[LAK on r²SCAN geometries] a-InGaO (In:Ga = 1:5), O atom (bonded to 2 Ga; 2.85 Å from the defect) at an O vacancy holding one H (charge -1; as H on metal; the missing O was bonded to 3 Ga; nearest metals Ga at 1.8 Å, Ga at 1.8 Å, Ga at 2.0 Å, Ga at 3.3 Å and Ga at 3.6 Å) (remark: such values missed their lab check; a learned potential made the glass; metals trap two of the electrons, and in HSE06 such forms are almost never as stable as charge +1): quadrupole coupling C_Q of ¹⁷O = -6.54 MHz
[HSE06 on r²SCAN geometries] amorphous In-Ga oxide (In:Ga = 1:2), O atom (bonded to 3 Ga; 2.38 Å from the defect) at an O vacancy holding two H (charge +2; as one H on metal and a hydroxyl; the missing O was bonded to 3 Ga; nearest metals Ga at 1.8 Å, Ga at 2.3 Å, Ga at 2.7 Å, Ga at 3.0 Å and Ga at 3.0 Å) (remark: such values missed their lab check; a learned potential made the glass): quadrupole coupling C_Q of ¹⁷O = 7.03 MHz
[LAK on r²SCAN geometries] amorphous indium gallium zinc oxide with an atomic ratio of In:Ga:Zn = 5:1:3, O atom (bonded to 3 In and 1 Zn; to 2 In and 1 Zn without the defect; 3.93 Å from the defect) at interstitial H (charge +1; as a hydroxyl; nearest metals Ga at 2.3 Å, In at 2.5 Å, Ga at 2.8 Å, In at 2.9 Å and Zn at 3.0 Å) (remark: such values missed their lab check; a learned potential made the glass; includes a lasting rearrangement of the glass): quadrupole coupling C_Q of ¹⁷O = -2.31 MHz
[HSE06 on r²SCAN geometries] a-InGaO (In:Ga = 2:1), O atom (bonded to 4 In; 2.83 Å from the defect) at an O vacancy (charge +2; the missing O was bonded to 4 In; nearest metals In at 2.2 Å, In at 2.4 Å, In at 2.6 Å, In at 2.7 Å and In at 3.5 Å) (remark: such values missed their lab check; a learned potential made the glass): quadrupole coupling C_Q of ¹⁷O = 2.80 MHz
[LAK on r²SCAN geometries] a-In2O3, O atom (bonded to 4 In; 2.72 Å from the defect) at an O vacancy (charge 0; the missing O was bonded to 4 In; nearest metals In at 1.8 Å, In at 1.9 Å, In at 2.2 Å, In at 2.9 Å and In at 3.5 Å) (remark: such values missed their lab check; a learned potential made the glass; it may ionize in a larger cell): quadrupole coupling C_Q of ¹⁷O = 2.64 MHz
[r²SCAN] a-GaZnO (Ga:Zn = 2:1), O atom (bonded to 2 Ga and 1 Zn; 3.07 Å from the defect) at an O vacancy holding one H (charge +1; as H on metal; the missing O was bonded to 3 Ga; nearest metals Ga at 1.6 Å, Ga at 2.2 Å, Ga at 2.7 Å, Zn at 3.2 Å and Ga at 3.5 Å) (remark: such values missed their lab check; a learned potential made the glass): quadrupole coupling C_Q of ¹⁷O = 5.11 MHz, field-gradient asymmetry η = 0.68
[LAK on r²SCAN geometries] amorphous indium gallium zinc oxide with an atomic ratio of In:Ga:Zn = 10:1:1, O atom (bonded to 3 In and 1 Ga; 3.28 Å from the defect) at an O vacancy (charge +2; the missing O was bonded to 2 In and 1 Zn; nearest metals Zn at 2.2 Å, In at 2.3 Å, In at 2.9 Å, Ga at 3.0 Å and In at 3.6 Å) (remark: such values missed their lab check; a learned potential made the glass): quadrupole coupling C_Q of ¹⁷O = 2.34 MHz
[LAK on r²SCAN geometries] amorphous indium gallium zinc oxide with an atomic ratio of In:Ga:Zn = 1:4:1, O atom (bonded to 2 Ga and 1 Zn at 1.82 to 2.06 Å), defect-free, quenched sample 5 (remark: such values missed their lab check; a learned potential made the glass): quadrupole coupling C_Q of ¹⁷O = 4.46 MHz
[HSE06 on r²SCAN geometries] a-GaZnO (Ga:Zn = 1:2), O atom (bonded to 2 Ga and 1 Zn; 3.00 Å from the defect) at an O vacancy with one H 2.6 Å away (charge -1; as H on metal; the missing O was bonded to 4 Zn; the metals nearest to the vacant site are Zn at 1.5 Å, Zn at 1.6 Å, Zn at 1.8 Å, Zn at 2.1 Å and Zn at 3.5 Å) (remark: such values missed their lab check; a learned potential made the glass; metals trap two of the electrons, and in HSE06 such forms are almost never as stable as charge +1): quadrupole coupling C_Q of ¹⁷O = 5.24 MHz
[LAK on r²SCAN geometries] a-InGaO (In:Ga = 3:1), O atom (bonded to 4 In at 2.10 to 2.36 Å), defect-free, quenched sample 7 (remark: such values missed their lab check; a learned potential made the glass): quadrupole coupling C_Q of ¹⁷O = -2.58 MHz
[LAK on r²SCAN geometries] amorphous In-Ga-Zn oxide (In:Ga:Zn = 2:1:1), O atom (bonded to 2 In and 1 Ga; 3.74 Å from the defect) at an O vacancy with one H 2.3 Å away (charge -1; as H on metal; the missing O was bonded to 1 In and 2 Ga; the metals nearest to the vacant site are Ga at 1.7 Å, In at 1.7 Å, Ga at 2.2 Å, Zn at 3.2 Å and In at 3.2 Å) (remark: such values missed their lab check; a learned potential made the glass; it may ionize in a larger cell; metals trap two of the electrons, and in HSE06 such forms are almost never as stable as charge +1): quadrupole coupling C_Q of ¹⁷O = 4.79 MHz
[HSE06 on r²SCAN geometries] amorphous indium gallium zinc oxide with an atomic ratio of In:Ga:Zn = 2:3:1, O atom (bonded to 1 In and 2 Ga; 3.28 Å from the defect) at interstitial H (charge -1; as H on metal; nearest metals In at 1.8 Å, Ga at 1.9 Å, In at 2.5 Å, Zn at 2.6 Å and In at 3.2 Å) (remark: such values missed their lab check; a learned potential made the glass; usually not the lowest form at this charge): quadrupole coupling C_Q of ¹⁷O = 5.04 MHz
[r²SCAN] a-InZnO (In:Zn = 5:1), O atom (bonded to 4 In; 2.76 Å from the defect) at interstitial H (charge -1; as H on metal; nearest metals Zn at 1.7 Å, In at 1.9 Å, In at 2.3 Å, In at 3.1 Å and In at 3.4 Å) (remark: such values missed their lab check; a learned potential made the glass; usually not the lowest form at this charge): quadrupole coupling C_Q of ¹⁷O = -1.06 MHz, field-gradient asymmetry η = 0.19
[HSE06 on r²SCAN geometries] amorphous In-Zn oxide (In:Zn = 1:3), O atom (bonded to 2 In and 2 Zn; 3.50 Å from the defect) at an O vacancy (charge 0; the missing O was bonded to 3 In and 1 Zn; nearest metals In at 1.8 Å, In at 2.0 Å, Zn at 2.5 Å, In at 2.7 Å and In at 3.5 Å) (remark: such values missed their lab check; a learned potential made the glass; it may ionize in a larger cell): quadrupole coupling C_Q of ¹⁷O = -1.56 MHz
[HSE06 on r²SCAN geometries] amorphous indium gallium zinc oxide with an atomic ratio of In:Ga:Zn = 1:1:2, O atom (bonded to 1 Ga and 3 Zn; 2.93 Å from the defect) at an O vacancy holding one H (charge +1; as H on metal; the missing O was bonded to 1 Ga and 3 Zn; nearest metals Zn at 1.8 Å, Zn at 1.8 Å, Zn at 2.2 Å, Ga at 2.7 Å and Zn at 3.3 Å) (remark: such values missed their lab check; a learned potential made the glass): quadrupole coupling C_Q of ¹⁷O = -2.37 MHz
[r²SCAN] amorphous indium gallium zinc oxide with an atomic ratio of In:Ga:Zn = 1:3:6, O atom (bonded to 2 In and 2 Zn; 2.76 Å from the defect) at interstitial H (charge +1; as a hydroxyl; nearest metals Zn at 2.3 Å, Ga at 2.5 Å, Ga at 2.6 Å, Zn at 2.7 Å and Ga at 3.1 Å) (remark: such values missed their lab check; a learned potential made the glass): quadrupole coupling C_Q of ¹⁷O = -2.72 MHz, field-gradient asymmetry η = 0.72
[LAK on r²SCAN geometries] amorphous indium gallium zinc oxide with an atomic ratio of In:Ga:Zn = 3:2:1, O atom (bonded to 2 In and 1 Ga at 1.87 to 2.12 Å), defect-free, quenched sample 7 (remark: such values missed their lab check; a learned potential made the glass): quadrupole coupling C_Q of ¹⁷O = 4.80 MHz
[r²SCAN] amorphous InGaZnO4, O atom (bonded to 2 In, 1 Ga and 1 Zn; 3.97 Å from the defect) at interstitial H (charge +1; as a hydroxyl; nearest metals Ga at 2.3 Å, In at 2.5 Å, Zn at 2.5 Å, In at 2.8 Å and In at 3.4 Å) (remark: such values missed their lab check; a learned potential made the glass; includes a lasting rearrangement of the glass): quadrupole coupling C_Q of ¹⁷O = 2.20 MHz, field-gradient asymmetry η = 0.80
[r²SCAN] amorphous indium gallium zinc oxide with an atomic ratio of In:Ga:Zn = 1:3:2, O atom (bonded to 1 Ga and 3 Zn; 3.21 Å from the defect) at an O vacancy (charge +2; the missing O was bonded to 1 In, 1 Ga and 2 Zn; nearest metals Ga at 1.9 Å, Zn at 2.3 Å, Zn at 2.3 Å, In at 2.8 Å and Zn at 3.4 Å) (remark: such values missed their lab check; a learned potential made the glass): quadrupole coupling C_Q of ¹⁷O = 3.31 MHz, field-gradient asymmetry η = 0.53
[r²SCAN] a-Ga2O3, O atom (bonded to 3 Ga; 2.70 Å from the defect) at an O vacancy holding one H (charge +1; as H on metal; the missing O was bonded to 3 Ga; nearest metals Ga at 1.8 Å, Ga at 2.2 Å, Ga at 2.3 Å, Ga at 3.1 Å and Ga at 3.6 Å) (remark: such values missed their lab check; a learned potential made the glass): quadrupole coupling C_Q of ¹⁷O = 4.68 MHz, field-gradient asymmetry η = 0.35
[HSE06 on r²SCAN geometries] a-GaZnO (Ga:Zn = 5:1), O atom (neighbours Ga at 1.86 Å (which has 4 O), Ga at 1.90 Å (4 O), Ga at 1.94 Å (3 O); 2.88 Å from the defect) at an O vacancy with one H 2.2 Å away (charge -1; as H on metal; the missing O was bonded to 2 Ga and 1 Zn; the metals nearest to the vacant site are Ga at 1.6 Å, Ga at 1.7 Å, Zn at 2.4 Å, Ga at 3.0 Å and Ga at 3.1 Å) (remark: such values missed their lab check; a learned potential made the glass; metals trap two of the electrons): quadrupole coupling C_Q of ¹⁷O = 5.76 MHz, field-gradient asymmetry η = 0.45
[HSE06 on r²SCAN geometries] amorphous indium gallium zinc oxide with an atomic ratio of In:Ga:Zn = 3:1:1, O atom (bonded to 3 In and 1 Ga; to 2 In and 1 Ga without the defect; 3.15 Å from the defect) at interstitial H (charge -1; as a hydroxyl; nearest metals Zn at 2.3 Å, In at 2.4 Å, In at 2.5 Å, In at 3.0 Å and In at 3.2 Å) (remark: such values missed their lab check; a learned potential made the glass; it may ionize in a larger cell; metals trap two of the electrons, and in HSE06 such forms are almost never as stable as charge +1): quadrupole coupling C_Q of ¹⁷O = 2.81 MHz
[LAK on r²SCAN geometries] amorphous indium gallium zinc oxide with an atomic ratio of In:Ga:Zn = 1:2:1, O atom (bonded to 1 In, 1 Ga and 2 Zn; 3.59 Å from the defect) at an O vacancy holding two H (charge +2; as one H on metal and a hydroxyl; the missing O was bonded to 1 In, 1 Ga and 1 Zn; nearest metals Zn at 1.9 Å, Ga at 2.1 Å, In at 2.9 Å, Ga at 3.3 Å and Ga at 3.3 Å) (remark: such values missed their lab check; a learned potential made the glass): quadrupole coupling C_Q of ¹⁷O = 1.84 MHz
[HSE06 on r²SCAN geometries] a-InZnO (In:Zn = 2:1), O atom (bonded to 3 In and 1 Zn; 3.92 Å from the defect) at interstitial H (charge -1; as H on metal; nearest metals In at 1.8 Å, In at 1.9 Å, Zn at 2.6 Å, In at 3.2 Å and Zn at 3.5 Å) (remark: such values missed their lab check; a learned potential made the glass; usually not the lowest form at this charge): quadrupole coupling C_Q of ¹⁷O = -2.58 MHz
[LAK on r²SCAN geometries] a-InZnO (In:Zn = 1:1), O atom (bonded to 3 In and 1 Zn at 2.15 to 2.20 Å), defect-free, quenched sample 6 (remark: such values missed their lab check; a learned potential made the glass; the sign means little, as η is near 1): quadrupole coupling C_Q of ¹⁷O = -3.40 MHz
[r²SCAN] amorphous Ga-Zn oxide (Ga:Zn = 1:5), O atom (bonded to 4 Zn; 2.92 Å from the defect) at an O vacancy (charge +2; the missing O was bonded to 1 Ga and 2 Zn; nearest metals Zn at 2.2 Å, Zn at 2.3 Å, Ga at 2.7 Å, Ga at 3.1 Å and Zn at 3.3 Å) (remark: such values missed their lab check; a learned potential made the glass; includes a lasting rearrangement of the glass): quadrupole coupling C_Q of ¹⁷O = 4.53 MHz, field-gradient asymmetry η = 0.66
[HSE06 on r²SCAN geometries] a-InGaO (In:Ga = 1:1), O atom (bonded to 3 Ga; 3.38 Å from the defect) at an O vacancy holding one H (charge +1; as H on metal; the missing O was bonded to 1 In and 2 Ga; nearest metals Ga at 1.9 Å, Ga at 1.9 Å, In at 2.4 Å, In at 3.4 Å and Ga at 3.5 Å) (remark: such values missed their lab check; a learned potential made the glass): quadrupole coupling C_Q of ¹⁷O = 5.25 MHz
[LAK on r²SCAN geometries] a-InZnO (In:Zn = 1:2), O atom (bonded to 2 In and 2 Zn; 3.56 Å from the defect) at an O vacancy holding one H (charge -1; as H on metal; the missing O was bonded to 4 Zn; nearest metals Zn at 1.7 Å, Zn at 1.8 Å, Zn at 2.3 Å, Zn at 3.2 Å and Zn at 3.4 Å) (remark: such values missed their lab check; a learned potential made the glass; it may ionize in a larger cell; metals trap two of the electrons, and in HSE06 such forms are almost never as stable as charge +1; includes a lasting rearrangement of the glass): quadrupole coupling C_Q of ¹⁷O = 1.90 MHz
[r²SCAN] a-GaZnO (Ga:Zn = 1:1), O atom (bonded to 1 Ga and 3 Zn; 3.95 Å from the defect) at interstitial H (charge +1; as a hydroxyl; nearest metals Zn at 2.2 Å, Zn at 2.5 Å, Ga at 2.7 Å, Zn at 2.7 Å and Ga at 2.8 Å) (remark: such values missed their lab check; a learned potential made the glass; includes a lasting rearrangement of the glass): quadrupole coupling C_Q of ¹⁷O = -3.96 MHz, field-gradient asymmetry η = 0.64
[LAK on r²SCAN geometries] amorphous In-Ga-Zn oxide (In:Ga:Zn = 4:1:1), O atom (bonded to 4 In at 2.10 to 2.17 Å), defect-free, quenched sample 5 (remark: such values missed their lab check; a learned potential made the glass): quadrupole coupling C_Q of ¹⁷O = 1.45 MHz
[LAK on r²SCAN geometries] amorphous indium gallium zinc oxide with an atomic ratio of In:Ga:Zn = 2:1:2, O atom (bonded to 2 In and 2 Zn; 2.80 Å from the defect) at an O vacancy (charge +2; the missing O was bonded to 2 In, 1 Ga and 1 Zn; nearest metals Ga at 2.1 Å, Zn at 2.4 Å, In at 2.4 Å, In at 2.7 Å and Ga at 3.0 Å) (remark: such values missed their lab check; a learned potential made the glass; includes a lasting rearrangement of the glass): quadrupole coupling C_Q of ¹⁷O = -2.16 MHz
[LAK on r²SCAN geometries] amorphous indium gallium zinc oxide with an atomic ratio of In:Ga:Zn = 3:1:2, O atom (bonded to 2 In and 1 Ga; 2.77 Å from the defect) at an O vacancy with one H 4.4 Å away (charge -1; as H on metal; the missing O was bonded to 3 In; the metals nearest to the vacant site are In at 1.5 Å, In at 2.2 Å, Ga at 2.5 Å, In at 2.7 Å and In at 3.5 Å) (remark: such values missed their lab check; a learned potential made the glass; it may ionize in a larger cell; metals trap two of the electrons, and in HSE06 such forms are almost never as stable as charge +1; includes a lasting rearrangement of the glass): quadrupole coupling C_Q of ¹⁷O = 4.55 MHz